Q: What does rev-vdW-DF2 give for Zr_Al in NiAl(110) (Al/Ni-terminated, site depth 2.1 Å)?
A: The Δz of Zr from the topmost clean-surface atoms (positive outward) is -1.99 Å, the Zr displacement from the ideal lattice site is 0.13 Å, the distance between Zr and the closest Ni atom is 2.50 Å, the distance between Zr and the closest Al atom is 2.93 Å, the Bader effective charge of Zr is 1.31 e and the maximum atomic displacement d_max in the host is 0.21 Å.

Task: estimate the rev-vdW-DF2 result for Zr in place of one Si atom 4.2 Å below the Si-terminated MnP-type RhSi(011) surface (axes b < a < c) (remark: a whole plane shifted sideways, so it may depend on the slab's size).
Answer: Δz of Zr from the topmost clean-surface atoms (positive outward) -4.24 Å, Zr displacement from the ideal lattice site 0.64 Å, distance between Zr and the closest Rh atom 2.50 Å, distance between Zr and the closest Si atom 2.88 Å, Bader effective charge of Zr 1.57 e and maximum atomic displacement d_max in the host 0.71 Å